Calculated properties

* Rh2Ga (I4/mmm): DFT (PBE) density 10.82 g/cm³, energy above competing phases 76 meV/atom, cohesive energy 5.06 eV/atom, states at Fermi level 1.38 per eV per atom
* Ce2Al9C8 (R3m, rhombohedral): DFT (r2SCAN) formation energy -0.3 eV/atom
* RbLaTiO4 (P4/nmm, tetragonal): r2SCAN+rVV10 volume 15 Å³/atom
* Mn2ScMoO6 (R3, rhombohedral): r2SCAN+U density 5.04 g/cm³
* Mg2ZnGa3 (P63/mmc, hexagonal): DFT-LDA magnetic moment 0.0 μB/atom
* K4I3Cl (Pm-3m): DFT (PBE) formation energy -1.6 eV/atom
* MgMn4Te5 (I-4): r2SCAN+rVV10 density 4.66 g/cm³, energy above competing phases 19 meV/atom, cohesive energy 3.45 eV/atom
* Rb2Hg3Te4 (P42/mcm): r2SCAN+rVV10 formation energy -0.5 eV/atom